Ba₈In₈O₁₉ (space group Cm), carbon at the oxygen position (CO), 4b (0.28, 0.39, 0.22)
functional: r2SCAN with HSE06 band edges
E(3+/4+) - E_VBM: 0.46 eV